First-principles data

rVV10 predicts that CO2-III (Cmce) has a calculated minimum direct band gap of 6.751 eV.

PBEsol+DMFT predicts that ZrFePd2 (I4/mmm) has a largest long-lived d-shell local moment in the paramagnetic state of 2.378 μB and a maximum equal-time d-shell moment of 2.607 μB.

DFT-HSE06 gives TlMgSbBr₆ (P312, #149) a calculated band gap Eg of 3.40 eV.

PET-OMat-S (machine-learned potential) gives Ti₆Ga₂P (P-62m, #189) a Hill-averaged shear modulus GH of 67.70 GPa, a Hill Young's modulus EH of 172.7 GPa, a c11 of 217.6 GPa, a c12 of 78.39 GPa, a c13 of 98.24 GPa and a c33 of 171.0 GPa.

DFT-HSE06 predicts that TiIr₂ (Fd-3m, #227) has a DOS near EF (about ±0.2 eV) of 0.944 states/eV per atom, a Hill-averaged shear modulus GH of 139.5 GPa, a Hill Young's modulus EH of 359.4 GPa, an energy per atom referenced to the Cmmm structure of 523.9 meV atom⁻¹, a polycrystalline Poisson's ratio ν (Hill average) of 0.288 and a longitudinal wave velocity of the polycrystalline aggregate of 5.516 km/s.

PET-MAD-S 1.6 (machine-learned potential) gives La₂Rh₂PdGe₃ (Amm2, #38) a Hill-averaged shear modulus GH of 45.63 GPa, a Hill Young's modulus EH of 118.9 GPa, a polycrystalline Poisson's ratio ν (Hill average) of 0.303, a longitudinal wave velocity of the polycrystalline aggregate of 4.386 km/s, an aggregate shear-wave velocity VS of 2.333 km/s and a θD^el of 285.9 K.

PET-OMat-S (machine-learned potential) gives KZn₄Bi₃ (P4/mmm, #123) a formation energy per atom of -0.01 eV atom⁻¹.

DFT-HSE06 predicts that ZrTi2Pt2NiGe3 (P1) (P1 order with 56% unlike pairs) has an energy per atom referenced to the Cm atomic arrangement of -3.993 meV atom⁻¹.

DFT-HSE06 gives Sr₃CoN₃ (Cmcm, #63) a magnetic moment of 0.00 μ_B/atom.

vdW-DF-cx predicts that MgCd3Te4 (P-4m2) (on the lattice of MgZn3Te4) has a calculated band gap Eg of 1.67 eV.

DFT-r2SCAN predicts that Cd2WNbN4 (P-6m2) has a DOS near EF (about ±0.2 eV) of 0.356 states/eV per atom.

DFT-r2SCAN predicts that Hf₅ZrSe₃ (R3, #146) (with the lattice vectors of Hf₅ZrS₃) has a bulk modulus B0 of 167 GPa.